Simulation summary

## PbHfO3 (R-3)
r2SCAN with the gap of HSE06, with independent particles results
k (film, λ = 193 nm): 1.22
film refractive index at 193 nm: 2.20

## CuAu2O4 (I4_1/a)
r2SCAN+U with the gap of HSE06, with independent particles results
k (film, λ = 193 nm): 1.68
film refractive index at 193 nm: 2.05

## Ta4GeTe (P4/nmm)
r2SCAN, with independent particles results
k (film, λ = 193 nm): 2.70
film refractive index at 193 nm: 1.76
absorber thickness for OD = 3 at λ = 193 nm: 39 nm

## K2BaYSe3Br (P2_1/m)
r2SCAN with the gap of HSE06, with independent particles results
k (film, λ = 193 nm): 1.15
film refractive index at 193 nm: 2.16

## TaIrSi (Pnma)
r2SCAN, with independent particles results
k (film, λ = 193 nm): 2.24
film refractive index at 193 nm: 2.38
absorber thickness for OD = 3 at λ = 193 nm: 46 nm

## Y4Ir7Ge6 (Im-3m)
r2SCAN, with independent particles results
k (film, λ = 193 nm): 2.12
film refractive index at 193 nm: 1.88
absorber thickness for OD = 3 at λ = 193 nm: 50 nm

## LaThSbS (R3m)
r2SCAN, with independent particles results
k (film, λ = 193 nm): 1.86
film refractive index at 193 nm: 2.09

## La16As2O16Te3Se2 (Immm)
r2SCAN+rVV10 with the gap of HSE06, with independent particles results
k (film, λ = 193 nm): 1.17
film refractive index at 193 nm: 2.19